* a-Si3N4 with 4.3 NH2/nm² and 4.3 NH/nm², HfCl4 adsorbed on a full inhibitor layer of trichloro(propyl)silane (bound by Si(nPr)Cl3 + H* → SiC3H7Cl2* + HCl; 2.6 per nm²), simulation cell cross-section 1.16 nm²: transition-state theory on HSE06-D3(BJ)//r2SCAN+rVV10 (remark: not checked against measurements; one patch of a glass that a learned potential made; the slab has a lower form; with estimated vibrations) Arrhenius activation energy of molecular desorption (250 °C) 0.77 eV, log10 of the rate constant of molecular desorption in s⁻¹ (150 °C) 9.7, log10 of the rate constant of molecular desorption in s⁻¹ (250 °C) 11.4, log10 of the rate constant of molecular desorption in s⁻¹ (350 °C) 12.6